{"compound": "LaFe3B4O12", "space_group": "R32", "system": "S substituting for O (site 3 of 3), 8.33% S", "method": "HSE", "remark": "not the ground state", "calculated widest gap near the Fermi level [eV]": 2.647, "calculated gap between filled and empty levels [eV]": 2.647, "net spin moment of the cell [μB]": 15, "largest spin moment on one atom [μB]": 4.189}
{"compound": "BaBi₃Pt", "space_group": "No. 1", "method": "HSEsol", "density of states within about 0.4 eV of the Fermi level [states/eV per atom]": 0.395}
{"compound": "(112̄0)-oriented InSrZn₂ surface", "space_group": "No. 160", "system": "d_slab = 4.4 Å", "method": "r²SCAN", "work function [eV]": 3.67}
{"compound": "ZnInF5", "space_group": "C2/c", "method": "r²SCAN", "lattice constant a [Å]": 8.705, "lattice constant b [Å]": 6.498, "lattice constant c [Å]": 7.307}